At the GGA-PBEsol level, Sc₃B₅As₈ [Pm, #6] (using the Al₃B₅As₈ cell parameters) shows a ⟨d_NN⟩ of 2.116 angstrom and an average distance from the Sc site to its first coordination shell of 2.577 angstrom. At the GGA-PBEsol level, Na₂PO₈Br [P3, #143] (using the Na₂PO₈Cl cell parameters) shows a ⟨d_NN⟩ of 1.685 angstrom.